Simulation summary

We ran DFT (PBE) on RbSbP₂ in Fd-3m, cubic and found that its volume is 47 Å³ per atom. We ran r2SCAN+rVV10 on ordered Ga₀.₆Al₀.₄As₀.₄Sb₀.₆ in Cm, monoclinic (remark: doubtful: it includes the strain energy of another functional's geometry) and found that its formation energy is -0.3 eV per atom. When SnMgO₂ in Cm, monoclinic is calculated with rev-vdW-DF2, the volume is 14 Å³ per atom. We ran PBE+D3(BJ) on W₂MoVS₈ in Pmm2, orthorhombic (under uniaxial strain of -2% in the [001] direction) and found that its density of states within about 0.4 eV of the Fermi level is 0.248 states/eV per atom, its energy relative to the unstrained cell is 5.015 meV/atom and its uniaxial stress, positive in tension is -4.540 GPa. When RuCo2NiSi8 in R3m (-2% uniaxial strain along [1-100]) is calculated with DFT (PBE), the lattice constant c is 38.76 Å, the density is 5.181 g/cm³, the mean distance to the nearest neighbour is 2.310 Å, the shortest distance from Ni to its first shell of neighbours is 2.326 Å, the longest distance from Ni to its first shell of neighbours is 2.380 Å and the mean transverse strain is 0.748 %. We ran DFT (PBE) on TiGe in F-43m, cubic and found that its density is 4.013 g/cm³, its mean distance to the nearest neighbour is 2.530 Å, its lattice constant a is 5.843 Å and its mean distance from the Ti site to its 4 nearest neighbours is 2.530 Å. When TiGe (orthorhombic, Pmm2) is measured, the density is 5.86 g/cm³. When NaAgCl₂ in R3m, rhombohedral is calculated with DFT (PBEsol), the shear modulus (Hill average) is 2.79 GPa, the Young's modulus (Hill average) is 8.08 GPa, the elastic constant C11 is 34.76 GPa, the elastic constant C12 is 26.98 GPa and the elastic constant C13 is 20.89 GPa. When ordered Zn₀.₅Cd₀.₅SnO₃ in R3, rhombohedral is calculated with PBE0@PBE, the calculated smallest direct gap is 3.684 eV.